Within r²SCAN+rVV10, Mo2CrTe2Se4 in Pc is found to have a g(EF) of 0.060 per eV per atom.
Within r2SCAN meta-GGA, Y6SbP3Se2 in C2/m is found to have an ε2^inter(3 eV) of 8.0 and an ε2^inter(5 eV) of 8.3.
CaLaZn2 in Fm-3m was studied in r2SCAN meta-GGA, where its elastic constant C11 equals 72.0 GPa, its elastic constant C12 equals 31.2 GPa and its elastic constant C44 equals 32.4 GPa.
Within r²SCAN+rVV10, InLa4Te2Se in P2/m is found to have a 5p orbital population per In atom (occupied states) of 2.2, an occupied In 5p band centre relative to EF of -0.87 eV, a 5s orbital population per Te atom (occupied states) of 1.6, an occupied Te 5s band centre relative to EF of -12.00 eV, a 5p orbital population per Te atom (occupied states) of 4.4 and an occupied Te 5p band centre relative to EF of -3.71 eV.
Cu2ZnF6 in Pnnm was studied in r²SCAN shifted to the HSE06 gap, where its direct optical absorption onset E_onset at 1 μm⁻¹ equals 4.84 eV, its calculated absorption onset energy minus bandgap equals 0.03 eV, its direct optical absorption onset E_onset at 10 μm⁻¹ equals 4.85 eV, its direct optical absorption coefficient α at λ = 589 nm equals 0.00 per μm and its ideal solar conversion efficiency of a 0.5 micron thick PV cell without phonon-assisted absorption equals 0.0 %.
HfGeS in I4/mmm was studied in r2SCAN meta-GGA, where its occupied S 3p band centre relative to EF equals -5.44 eV.
Within r²SCAN+U, ScCr2VO6 in R3 is found to have a dNN(Cr–O) of 1.97 Å, a dNN(V–O) of 2.00 Å and a dNN(Sc–O) of 2.03 Å.
Within r2SCAN meta-GGA, Cr8N in P42/mnm is found to have a g(EF) of 0.47 per eV per atom.